Compound & Symmetry & Method & Result \\
\hline
Cu3GeSe3S & Cm & r²SCAN & volume 20.2 Å³ per atom \\
rhombohedral Ir8MgSr3 & R3m, #160 & HSE06 & calculated band gap 0.00 eV \\
C17H15N3O4S & P-1 & HSE06 & calculated least direct gap 2.97 eV; calculated band gap with spin-orbit coupling 2.93 eV \\
orthorhombic NiScGe & Pnma, #62 & r²SCAN & states at the Fermi level 0.43 per eV per atom \\
orthorhombic Pd6NiMn2 & Fmmm, #69 & r²SCAN & nearest neighbours (Mn–Pd) 2.62 Å; nearest neighbours (Ni–Pd) 2.66 Å \\
Sr2NbVO6 & C2/m & r2SCAN+U & nearest neighbours (Nb–O) 1.96 Å; nearest neighbours (V–O) 1.97 Å; nearest neighbours (Sr–O) 2.63 Å \\
monoclinic CrLa2O6 & C2/c, #15 & r²SCAN & mean Bader charge (La) 2.19 e; mean Bader charge (Cr) 2.18 e; mean Bader charge (O) -1.09 e \\
CaPt7Bi2P2 & I4/mmm & r²SCAN & unscreened plasma energy of free electrons 4.24 eV; least unscreened plasma energy over polarisations 3.37 eV; lowest plasmon 15.35 eV; plasmonic quality −ε1/ε2 at 633 nm 0.04; sunlight absorbed by an opaque piece 37 %; daylight through a 10 nm film 17 % \\
tetragonal TlCsTe2 & I4/mcm, #140 & r2SCAN+rVV10 & distance to the next valence band 0.00 eV \\
tetragonal CuPd6Hf & P4/mmm, #123 & r²SCAN & electrons per atom (filled shells, Hf 5d) 2.7; band centre from the Fermi level (filled shells, Hf 5d) -3.15 eV; electrons per atom (filled shells, Pd 4d) 9.3; band centre from the Fermi level (filled shells, Pd 4d) -2.78 eV; electrons per atom (filled shells, Cu 3d) 9.8; band centre from the Fermi level (filled shells, Cu 3d) -2.02 eV \\
monoclinic C10H16CoN2O4S4 & P2_1/c, #14 & r2SCAN+rVV10 & mean Bader charge (N) -0.73 e; mean Bader charge (H) 0.13 e; mean Bader charge (Co) 1.29 e; mean Bader charge (C) 0.14 e; mean Bader charge (O) -0.96 e; mean Bader charge (S) 0.14 e \\
orthorhombic Sn2USe4 & Pbam, #55 & r2SCAN+rVV10 & electron effective mass 2.30 electron masses \\